| Crystal | Symmetry | System | Functional | Remark | Result |
|---|---|---|---|---|---|
| surface-fluorinated monoclinic HfO₂(001) bearing 7.6 bridging fluorine atoms per square nanometer | - | surface O atom (bonded to 2 Hf, and to O of the adsorbate; level with the adsorbate-free surface's top heavy atom) beside adsorbed atomic O, 0.95 nm⁻² coverage | r²SCAN+rVV10 | one of several forms of this termination; the surface is metastable, as it has a lower form | shortest O–Hf bond length 2.03 Å; maximum bond distance r_max(O–Hf) 2.25 Å; d(O–O) to the adsorbate 1.49 Å |
| substitutional Ge at the Si site 5.1 Å below the Si/Ti-terminated Ti₅Si₃(0001) surface | - | - | BEEF-vdW on rescaled rev-vdW-DF2 geometries | the same calculation in rev-vdW-DF2 missed its lab check on pure metals; run without spin, though it may be magnetic | substitution energy of Ge for Si relative to bulk Ge and bulk Si 0.28 eV |
| 4H-silicon carbide | P6₃mc, No. 186 | chlorine–phosphorus complex (Cl(C)–P(Si)), 4H polytype, charge +1, spin 1/2, on the hexagonal site of C and the hexagonal site of Si, about Cs symmetry, nucleus: Si with 4 C at 1.88 to 1.90 Å, 2.65 Å from the atom with the most spin, mean of 2 alike | r²SCAN on HSE06 geometries | the isotropic part lacks core polarization | ²⁹Si Fermi contact term -22.8 MHz; b(²⁹Si) (A∥ = a + 2b) -1.08 MHz |
| Cl* on I-precovered, Al/Ir-terminated IrAl(110) (3.9 I/nm²) | - | periodic surface cell of 1.02 square nanometres | rev-vdW-DF2 | - | d(Cl_ads–Al_surf), shortest 2.40 Å; d(Cl_ads–Ir_surf), shortest 2.52 Å |
| alpha-Al2O3 | R-3c | Hf on Al's site next to Zn on Al's site, charge +1, spin 1/2, about C1 symmetry, nucleus: O with 3 Al at 1.88 to 1.99 Å and 1 Zn at 1.95 Å, with the most spin | r²SCAN on HSE06 geometries | HSE06, which gave the structure, may spread the hole too far | ¹⁷O nuclear quadrupole coupling e²Qq/h -6.37 MHz; spin density integrated over the atom's Voronoi cell 0.295 electrons |
| interstitial O in amorphous In-Zn oxide (In:Zn = 1:3) | - | at a site where it rests at charge 0 as a peroxide ion, with O bonded to Zn at 2.01 Å, Zn at 2.09 Å, In at 2.21 Å, and O bonded to Zn at 1.97 Å, In at 2.15 Å | HISS | a learned potential made the glass; not checked against measurements, and a related check on crystals missed; a single hole may be bound too weakly; one site in one model | trap depth E_c − E_t (0/-1) 0.11 eV; trap depth E_c − E_t (-1/-2) 1.47 eV; trap level E_t − E_v (0/-1) 2.92 eV; trap level E_t − E_v (-1/-2) 1.57 eV |
| gaseous Ni(HCOO)(acac) | - | acac: acetylacetonate | ωB97X-D3(BJ) | a ground state's spin is unsure | dipole moment μ 3.26 D |
| anion-substituted WZ Zn₀.₆₇Mg₀.₃₃O ([Se] = 8.33% of anions) | - | fully relaxed, one Zn₃₂Mg₁₆O₄₄Se₄ SQS, uniform switching through the layered hexagonal (P6_3/mmc) structure | HSE06 on r²SCAN+rVV10 geometries | - | computed VBM–CBM gap (at the transition state) 2.71 eV |
| CH₂C* → CH₂* + C* on Ir(100) | - | - | harmonic transition-state theory on rev-vdW-DF2 | this method missed its lab check on barriers | log10(k_f/s⁻¹) at 200 °C -1.0; log10(k_f/s⁻¹) at 300 °C 1.5; log10(k_f/s⁻¹) at 400 °C 3.2; base-10 logarithm of the per-site reverse rate constant in s⁻¹ at 300 °C and unit coverages 0.1 |
| SiH3SiHSiH3 adsorbed on Si-terminated tetragonal WSi2(112) precovered with 12.9 O per nm² | - | 1.24 nm² cell | rev-vdW-DF2 | this method missed its lab check on clean surfaces; the surface itself rearranges; may include a further rebuilding of the surface | formation energy relative to SiH₄(g) and H₂(g) -0.44 eV; adsorption energy difference from the bare surface (positive if weaker) 0.69 eV |
| a 3-atom Ta cluster on W(110), with half a layer of O in threefold hollows (2×1) | - | lowest form found, including any reaction with the surface | RPBE | the same calculation in r2SCAN+rVV10 missed its lab check; it reacts with the surface, and a lower structure may well be missing | −E_form per atom of the adsorbed cluster, relative to isolated adatoms (positive = stable) 1.20 eV; energy per metal atom referenced to the bulk phase of the metal -0.13 eV; average energy per atom needed to remove all atoms of the cluster from the surface to vacuum as free atoms 7.61 eV |
| Ti at the coincidence interface of Rh(111) with N-terminated WC-type TaN(0001) | - | most stable site, one solute atom per 1.00 nm², matched at 16:13 surface cells, rotated by 13.9°, TaN strained by 1.5% and 1.5% | r2SCAN | an idealized interface, with no sites tried inside the TaN | smallest Ti-N spacing around the Ti solute 2.02 Å; smallest Ti-Rh spacing around the Ti solute 2.62 Å; Bader charge of the titanium solute 1.71 e; volume of the Voronoi polyhedron around the Ti solute 12.3 Å³ |
| hydroxylated wurtzite ZnO(0001) (5.6 bridging OH/nm²) | - | surface O atom (bonded to H and Zn, and to Si of the adsorbate; donating an H bond to O; 0.7 Å above the adsorbate-free surface's top heavy atom) beside intact adsorbed SiH2Cl2, 0.92 nm⁻² coverage | r²SCAN ΔSCF on r²SCAN+rVV10 geometries | its lab check passed, but had no case like this; the slab has an unscreened polarization field; the slab's own field lowers the top's lines by roughly 0.2 eV against the substrate's; at best metastable, as a reacted form is lower; a bond of the surface opens | E_B(O 1s) (adsorbate-free surface E_vac = 0, calibrated to one experimental line) 534.89 eV; O 1s chemical shift referenced to the substrate's own O 1s line 1.62 eV; initial-state contribution to the O 1s core-level shift relative to the substrate peak 0.43 eV |
| Si(111) surface with every top-layer Si capped by one OH, after 5.2 OH per nm² are exchanged for Cl | - | removal of one surface atom as SiCl2(g), in-plane supercell area: 1.15 nm2 | r²SCAN+rVV10 | not checked against measurements; an upper bound | E_removal (easiest site found, any ligands from the surface) 5.94 eV |
| (V_O + H) near the interface of Al₀.₂₅Ga₀.₇₅N(0001) with overlying Al₂O₃ | - | 0.8 Å into amorphous Al₂O₃ from interface 1 (Ga face, (0001), of Al₀.₂₅Ga₀.₇₅N) | HISS | one site in one model; a nearby site is lower; a lower state of another sort isn't counted; a lower structure may be missing; not checked against measurements | energy cost of removing the bound H as a free atom with E_F at mid-gap of Al₀.₂₅Ga₀.₇₅N 2.98 eV |
| wurtzite aluminum nitride | - | aluminum-site phosphorus, M_tot = 1 μ_B at q = -3, M_tot = 0 μ_B at q = -4 | HISS | one charge is never the lowest (negative U); an unsure charge correction; such values missed their lab check | 0 K emission peak width (FWHM) for capture of a VBM hole by the -4 charge state 0.56 eV |
| Si₂Cl₆ adsorbed on a silicon-terminated C54 TiSi₂(111) surface already carrying 3.7 N(CH₃)₂ per square nanometer | - | periodic surface cell of 1.36 square nanometres | rev-vdW-DF2 | - | net QTAIM charge on the adsorbate -0.03 e; work function shift upon adsorption 0.07 eV; ω_max of the adsorbate (harmonic) 591 cm⁻¹ |
| clean Mo(110) | - | band of the In-C stretch of CH3 bonded to In (one mode per cell) at the reacting site after the step InMe3 → InMe2* + Me*, slab model with a cell area of 1.1 nm² | r²SCAN+rVV10 | not checked against measurements; the product may have lower forms | IR intensity per cell with the field normal to the surface 9.9 km/mol |
| gas-phase formation of Ti(C₂H₅)(CH₃)Cl₂ and Al(C₂H₅)₂Cl from Ti(CH₃)Cl₃ and Al(C₂H₅)₃ via ligand exchange | - | - | CCSD(T)//ωB97X-D3(BJ) | not checked against measurements | molar reaction enthalpy Δ_rH at T = 298 K -8.1 kJ mol⁻¹ |
| Co interface diffusion at the Cu(111) ∥ α-quartz SiO₂(0001) CSL interface (O-terminated) | - | 4:1 lattice match, 0° rotation, strains of 2.8% and 2.8% in SiO₂ | RPBE | the same calculation in r2SCAN missed its lab check; an idealized interface | ΔE for moving the solute from its most stable bulk Cu site to the segregation site (negative = downhill) -0.20 eV |
| C_O with added H near the a-SiO₂/a-InGaZnO₄ interface | - | 6.7 Å into the a-InGaZnO₄ from interface 2 | HSE06 | one site in one model | total spin magnetization in charge state +3 0.00 μB |
| hafnium silicate | I4₁/amd, No. 141 | iron in an interstitial position | r²SCAN with HSE06 band edges | a lower state may be missing; such peaks were too low in GaN | PL peak position for radiative electron capture by the +2 charge state 2.64 eV |
| a-In–Ga–Zn–O with cation ratio In:Ga:Zn = 4:1:1 | - | O atom (bonded to 2 In and 1 Ga; 3.74 Å from the defect) at interstitial H (charge -1; as a hydroxyl; nearest metals In at 2.4 Å, Ga at 2.5 Å, In at 2.5 Å, In at 2.6 Å and Zn at 2.7 Å) | HSE06 on r²SCAN geometries | such values missed their lab check; a learned potential made the glass; it may ionize in a larger cell; metals trap two of the electrons, and in HSE06 such forms are almost never as stable as charge +1; includes a lasting rearrangement of the glass; the sign means little, as η is near 1 | ¹⁷O C_Q -3.64 MHz |
| ordered AlSb₀.₇₅As₀.₂₅ | P4̄3m, No. 215 | arsenic-site oxygen, chemically ordered alloy | HSE06 | - | nearest-neighbour distance d_NN of O (neighbour: Al), charge +1 1.93 Å; Δr(O) from the lattice site, q = +1 0.67 Å; nearest-neighbour distance d_NN of O (neighbour: Al), charge -1 1.86 Å; Δr(O) from the lattice site, q = -1 0.89 Å |
| Al(CH3CH(CH2)CH3)(EtCp) adsorbed on Al-terminated Ni2Al3(10-11) | - | - | rev-vdW-DF2 | an adsorbate's ring lies on the surface, and has nearly left its metal | ΔWF on adsorption, 1.93 nm² per adsorbate -0.19 eV; ω_max of the adsorbate (harmonic) 3008 cm⁻¹ |
| the reaction SiI3OH* → SiI3* + OH* on Mo/Si-terminated tetragonal MoSi2(110) | - | - | r²SCAN+rVV10//rev-vdW-DF2 | not checked against measurements | reaction energy E_rxn, non-interacting separate adsorbates 0.03 eV |
| *(CH₃)₃CNH₂ → *CH₃C(CH₂)(CH₃)NH₂ + *H on Ru(0001) predosed with oxygen to 9.8 atoms nm⁻² | - | periodic surface cell of 1.02 square nanometres | r²SCAN+rVV10//rev-vdW-DF2 | the same calculation in rev-vdW-DF2 missed its lab check on clean surfaces' barriers; any barrier to entering the layer is left out | apparent activation energy relative to the gas-phase reactant -1.16 eV |
| α-quartz germanium dioxide | - | fluorine–hafnium complex (F(O)–Hf(Ge)), charge 0, spin 1/2, about C1 symmetry, nucleus: O with 2 Ge at 1.74 to 1.75 Å, 1.75 Å from the atom with the most spin | r²SCAN on HSE06 geometries | this charge is never the stable one | ¹⁷O nuclear quadrupole coupling e²Qq/h -7.27 MHz; spin density integrated over the atom's Voronoi cell 0.082 electrons |
| the asymmetric 12.7° tilt grain boundary about [110], (-6 6 7)/(-7 7 5) in CsCl-type NiAl | - | - | LAK + Landauer transport | the same calculation in r2SCAN missed its lab check on pure metals' clean boundaries; a form of nearly equal energy has another resistance | specific resistance 0.400 fΩ m²; mean probability of electron backscattering at the interface 30.0 %; areal Landauer conductance 0.7502 ×10¹⁵ S/m² |
| BN | F-43m | recoiling N atom, bonded to 4 B, 184-atom cell at 0 K, kicked along [-0.08 -1 -0.75], 33° from pointing at a bonded neighbour, on a line that passes 0.4 Å from the N atom 2.5 Å ahead, one trajectory after a recoil of 32.6 eV | r²SCAN molecular dynamics | - | potential energy increase ΔU with respect to the ideal lattice after 27.34 fs 26.45 eV; potential energy increase ΔU with respect to the ideal lattice after 39.51 fs 22.66 eV; potential energy increase ΔU with respect to the ideal lattice after 57.96 fs 22.69 eV; potential energy increase ΔU with respect to the ideal lattice after 88.26 fs 21.29 eV; potential energy increase ΔU with respect to the ideal lattice after 130.58 fs 21.65 eV |
| amorphous In-Ga-Zn oxide (In:Ga:Zn = 3:1:1) | - | Ga atom (bonded to 4 O; 3.54 Å from the defect) at an O vacancy (charge +2; the missing O was bonded to 3 In; nearest metals In at 2.2 Å, In at 2.5 Å, In at 3.1 Å, Ga at 3.5 Å and In at 3.5 Å) | r2SCAN | such values missed their lab check; a learned potential made the glass | ⁷¹Ga quadrupole coupling C_Q (eQV_zz/h) -23.0 MHz; EFG tensor asymmetry 0.77 |
| gas-phase reaction Si(OCH3)3(CH2CH2CH3) + cyclo[NHSiH2NHSiH2] → Si(OCH3)2(CH2CH2CH3)(NHSiH2NHSiH2OCH3) | - | second reactant: a molecular model of a silazane ring of two Si; surface modeled: silicon nitride | ωB97M-V//ωB97X-D3(BJ) | not checked against measurements; a structure keeps a stray imaginary mode | molar reaction enthalpy Δ_rH at T = 298 K -116.2 kJ mol⁻¹; Gibbs free energy of the products relative to the reactants at 100 °C and 1 bar -52.1 kJ mol⁻¹; Gibbs free energy of the products relative to the reactants at 200 °C and 1 bar -33.6 kJ mol⁻¹; Gibbs free energy of the products relative to the reactants at 300 °C and 1 bar -15.1 kJ mol⁻¹; Gibbs free energy of the products relative to the reactants at 400 °C and 1 bar 3.4 kJ mol⁻¹ |